Simulation summary

diamond cubic elemental silicon, substitutional Mn atom, most stable geometry for each charge state by hybrid DFT (HSE06) -> defect relaxation volume for q = 0 5.6 Å³, minimum dE_f/dε over defect orientations for biaxial tensile strain in the (001) plane, charge state 0 -87 meV/%, maximum dE_f/dε over defect orientations for biaxial tensile strain in the (001) plane, charge state 0 45 meV/%, lowest slope of formation energy vs. tensile strain among defect orientations, uniaxial stress along [110], charge 0 -41 meV/%, highest slope of formation energy vs. tensile strain among defect orientations, uniaxial stress along [110], charge 0 21 meV/%
4H-carborundum in P6$_3$mc, no. 186, defect pair of a B substitutional on C and a B substitutional on Si, most stable geometry for each charge state by DD-r²SCAN (remark: not checked against measurements) -> relaxation volume ΔV$_{rel}$ of the -1 charge state, Fermi energy at the valence band edge -0.9 Å³, trace of the relaxation volume tensor for q = -1, E$_F$ at the CBM -1.4 Å³, dE_f/dε_∥ ((001) biaxial strain, tension positive, charge state -1, E$_F$ = E$_{VBM}$) 69 meV/%, dE_f/dε for uniaxial stress ∥ [100] (ε > 0 in tension, q = -1, E$_F$ = E$_{VBM}$, min. over orientations) 14 meV/%, formation energy change per unit tensile strain under [100] uniaxial stress, highest value over orientations, q = -1, E$_F$ at the valence band maximum 34 meV/%
ferroelectric orthorhombic hafnium(IV) oxide, defect pair of an Al substitutional on Hf and a vacancy on the O sublattice, most stable geometry for each charge state by hybrid DFT (HSE06) (remark: not checked against measurements) -> relaxation volume ΔV$_{rel}$ of the -1 charge state, Fermi energy at the valence band edge -6.0 Å³, trace of the relaxation volume tensor for q = -1, E$_F$ at the CBM -7.4 Å³, dE_f/dε_∥ ((001) biaxial strain, tension positive, charge state -1, E$_F$ = E$_{VBM}$) 83 meV/%, dE^f/dε under [100] uniaxial tension, charge state -1, E$_F$ = E$_V$ 20 meV/%
indium gallium zinc oxide (InGaZnO$_4$) in P2/m, no. 10, As at an interstitial site, cation-ordered structure, lowest-energy configuration along the migration path by DFT (r2SCAN) (remark: a rival form or path lies close; not checked against measurements) -> relaxation volume ΔV$_{rel}$ of the +3 charge state, Fermi energy at the valence band edge 31.3 Å³, trace of the relaxation volume tensor for q = +3, E$_F$ at the CBM 40.8 Å³
wurtzite GaN in P63mc, Mn on Ga's site, in its lowest form at each charge by hybrid DFT (HSE06) (remark: not checked against measurements) -> relaxation volume ΔV$_{rel}$ of the -1 charge state, Fermi energy at the valence band edge 4.4 Å³, trace of the relaxation volume tensor for q = -1, E$_F$ at the CBM -1.7 Å³, dE_f/dε_∥ ((001) biaxial strain, tension positive, charge state -1, E$_F$ = E$_{VBM}$) -63 meV/%, dE^f/dε under [100] uniaxial tension, charge state -1, E$_F$ = E$_V$ -21 meV/%
sapphire (aluminum(III) oxide), Li substitutional on Al, most stable geometry for each charge state by DFT (r2SCAN) (remark: not checked against measurements) -> relaxation volume ΔV$_{rel}$ of the -2 charge state, Fermi energy at the valence band edge 4.2 Å³, trace of the relaxation volume tensor for q = -2, E$_F$ at the CBM -11.7 Å³, dE_f/dε_∥ ((001) biaxial strain, tension positive, charge state -2, E$_F$ = E$_{VBM}$) -269 meV/%, dE^f/dε under [100] uniaxial tension, charge state -2, E$_F$ = E$_V$ -95 meV/%
zinc-blende indium monophosphide, defect pair of a B substitutional on In and a vacancy on the In sublattice, at the energy minimum of the migration path by hybrid DFT (HSE06) (remark: the same calculation in r2SCAN missed its lab check) -> relaxation volume ΔV$_{rel}$ of the -3 charge state, Fermi energy at the valence band edge -53.5 Å³, trace of the relaxation volume tensor for q = -3, E$_F$ at the CBM -96.0 Å³
θ-copper dialuminide in I4/mcm, no. 140, W substitutional on Al by DFT (PBEsol) (remark: not checked against measurements) -> Ω$_{rel}$ -3.5 Å³, strain derivative of the formation energy under tensile biaxial strain in the (001) plane 2 meV/%, strain coefficient of the formation energy for uniaxial stress along [100], tension positive 1 meV/%